compound; symmetry; case; theory; remark; result
Y3Ni4Si4; Immm; -; r2SCAN+rVV10; -; DOS near EF (about ±0.4 eV) 0.547 states/eV per atom
Ba2Au6AlTl5; Pm; -; OFR2; -; DOS near EF (about ±0.4 eV) 0.389 states/eV per atom
K2Ag2TiS4 (potassium silver titanium sulfide); C2; -; DFT-PBEsol; -; "DOS near EF (about ±0.4 eV) 0.215 states/eV per atom; spin polarization around the Fermi energy 19.34 %; maximum atom-resolved spin moment 0.203 μ_B; E_rel (reference: C222 ordering, 100% unlike pairs) 118.2 meV per atom"
Cu2 Se3 Si1; Cm; Cm order; rSCAN; -; DOS near EF (about ±0.4 eV) 0.248 states/eV per atom
Zr2VNi4Si4; Imm2; -; DFT-PBEsol; -; "DOS near EF (about ±0.4 eV) 0.607 states/eV per atom; spin polarization around the Fermi energy 11.64 %; maximum atom-resolved spin moment 0.686 μ_B"
Pt3 S4 Se6 Sn2; P3m1; -; rev-vdW-DF2; -; DOS near EF (about ±0.4 eV) 0.199 states/eV per atom
Lu1 Mg3 N3 O3 Ti2; C2/m; -; DFT-HSE06; -; DOS near EF (about ±0.4 eV) 0.187 states/eV per atom
intermetallic Ti2Al3Co3; R-3m; on the lattice of Ti2Al3Pt3; DFT-r2SCAN; doubtful: the average over energy may be far from the value at the Fermi level itself, and can even change the other way; DOS near EF (about ±0.4 eV) 0.809 states/eV per atom
Ba8Cu3Pd3Zn2; P1; -; DFT (LDA); -; DOS near EF (about ±0.4 eV) 0.655 states/eV per atom
PbO2 (lead oxide); Pnma; -; DFT (LDA); -; DOS near EF (about ±0.4 eV) 0.564 states/eV per atom
intermetallic NbMo2Pt2Al6; Cm; -; r2SCAN+SOC; -; DOS near EF (about ±0.4 eV) 0.606 states/eV per atom
intermetallic Ti5Co2; C2/c; -; DFT-HSE06; doubtful: the average over energy may be far from the value at the Fermi level itself, and can even change the other way; DOS near EF (about ±0.4 eV) 0.392 states/eV per atom
URuGa5; P4/mmm; -; DFT-r2SCAN; -; "DOS near EF (about ±0.4 eV) 0.638 states/eV per atom; maximum atom-resolved spin moment 2.212 μ_B"
Ag1 Sb1 Se2; P4mm; -; TM; -; DOS near EF (about ±0.4 eV) 0.263 states/eV per atom
SrMn2N3 (strontium manganese nitride); Cmcm; -2.25% biaxial strain in the (010) plane; DFT-r2SCAN; -; "DOS near EF (about ±0.4 eV) 0.590 states/eV per atom; half-trace of the in-plane stress tensor (compression negative) -1.469 GPa"
Ba2AgGa2O6; C2/m; -; DFT-r2SCAN; -; DOS near EF (about ±0.4 eV) 0.188 states/eV per atom